DFT results

According to LAK ΔSCF on r²SCAN geometries, a Zn atom (neighbours O at 1.97, 2.01 and 2.01 Å; H at 1.80 Å; nearest metal Ga at 2.78 Å; 1.8 Å from the defect) at an O vacancy holding one H (charge +1; as H on metal; the missing O was bonded to 1 In, 1 Ga and 1 Zn; nearest metals Ga at 1.8 Å, Zn at 1.9 Å, In at 2.2 Å, Zn at 3.2 Å and Ga at 3.2 Å) in amorphous InGaZnO4 (cooled at 270 K/ps) (remark: not checked against measurements; a learned potential made the glass; without the cell's charged background, about 0.2 eV higher per unit of positive charge) has an E$_{B}$(Zn 2p) − ⟨E$_{B}$(Zn 2p, defect-free film)⟩ of 0.47 eV.